DFT results

r2SCAN+rVV10 predicts that MgCdS2 (space group Pmn2_1) has a shear modulus of 18 GPa and an elastic modulus of 50 GPa.
r²SCAN predicts that Er3Ni2Ga4 (space group P-6) has a crystallographic density Dx of 9.28 g/cm^3, an energy relative to competing phases of 18 meV per atom and a N(EF) of 0.41 per eV per atom.
G0W0@r2SCAN predicts that zinc diazide (space group C2) has a hole complexity factor (G0W0) of 1.1, a G0W0 hole effective mass along the lightest direction of 1.77 m₀, a G0W0 hole effective mass along the heaviest direction of 5.71 m₀, an assured Fermi surface complexity factor for holes from G0W0 of 1.0 and an assured hole density-of-states effective mass (G0W0) of 2.31 m₀.
r²SCAN predicts that Fe2Ni5 (space group C2/c) has a V/N of 10.9 Å^3/atom.
the Boltzmann equation for a metal (r2SCAN, scaled by Ziman's formula, with PBEsol's spin-orbit correction) predicts that LaIrGeSi2 (space group I4mm) has a phonon-limited resistivity at 77 K from the Ziman formula (r2SCAN, including any spin-orbit correction) of 4.04 μΩ-cm.
r²SCAN gives Rb2InGe4As7 (space group Cm) a crystallographic density Dx of 4.54 g/cm^3, an energy relative to competing phases of 38 meV per atom and an E_coh of 3.09 eV per atom.
r²SCAN gives Sr6CaSn(BO3)6 (space group R-3) a crystallographic density Dx of 4.28 g/cm^3, an energy relative to competing phases of -5 meV per atom and an E_coh of 6.23 eV per atom.
phonons alone in r2SCAN, at 300 K gives Ti2AlGe3 (space group Pmmn) (spin-orbit: if heavy) a r2SCAN electron-phonon resistivity at 300 K, SOC-corrected where applicable of 25.28 μΩ-cm and a r2SCAN electron mean free path at 300 K, including any spin-orbit correction of 9.3 nm.
r²SCAN predicts that SrMn2P2 (space group I4/mmm) (remark: without scattering by spins) has a r2SCAN phonon thermal conductivity in the a direction at 300 K from Boltzmann transport theory of 6.52 W/(m K), a component of the lattice thermal conductivity tensor along b at 300 K (DFT-r2SCAN, BTE) of 6.52 W/(m K), a c-axis lattice thermal conductivity at 300 K from the Boltzmann transport equation with r2SCAN of 2.89 W/(m K), an isotopically pure average lattice thermal conductivity at 300 K (r2SCAN, BTE) of 5.32 W/(m K) and a lattice contribution to the thermal conductivity at 300 K, maximized over direction (Boltzmann equation, r2SCAN functional) of 6.52 W/(m K).
r²SCAN predicts that BaNi2F6 (space group Pnma) has a magnetization M of 0.00 Bohr magnetons per atom.
HSE06 with spin-orbit coupling where it matters, at 300 K predicts that BiAl2S4 (space group P4/nnc) has an electron density-of-states effective mass (HSE06) of 3.79 m₀.
MPB, on r2SCAN with the gap of G0W0@r2SCAN predicts that scheelite-type barium molybdate(VI) (space group I4_1/a) (gap: G0W0) has a min. wavelength for anomalous dispersion (negative β2) in a waveguide of 598 nm.